With PBEsol ΔSCF on r2SCAN+rVV10 geometries, we obtain for a surface Hf atom (bonded to 6 O, and to N of the adsorbate; 1.1 Å below the adsorbate-free surface's top heavy atom) beside intact adsorbed SiMe2(NMe2)2 on bare (-111) surface of monoclinic HfO2 (areal coverage of 0.76 per square nanometer) (remark: its lab check passed, but had no case like this; at best metastable, as a reacted form is lower; less sure for a transition metal in a compound) a Hf 4f7/2 relative binding energy (substrate line set to zero) of 0.17 eV.